Calculated properties

methylated amorphous SiO2 (a model of SiOCH), with 2.8 Si-CH3 and 1.4 OH per nm², carrying the product of O-H* + Ru(cymene)(chd) → O-Ru(cymene)(chd·H)*, reaction Ru(cymene)(chd·H)* + H2 → RuH(cymene)* + chd·H2, 1.45 nm² slab cell, gas phase at 10 Pa
functional: transition-state theory on ωB97M-V//r²SCAN+rVV10
remark: not checked against measurements; one patch of a glass that a learned potential made; the slab may have a lower form
log10 of the rate constant of desorption of the gaseous product in s⁻¹ (250 °C): 12.9

(0001) surface of β-Si3N4 bearing 6.0 Si-H bonds and 6.0 NH groups per square nanometer, reaction Si-H* + BuSH → Si-SBu* + H2 (BuSH = butanethiol), 1.50 nm² slab cell, gas phase at 10 Pa
functional: transition-state theory on rev-vdW-DF2//r²SCAN+rVV10
remark: not checked against measurements
log10 of the rate constant of desorption of the gaseous product in s⁻¹ (250 °C): 12.8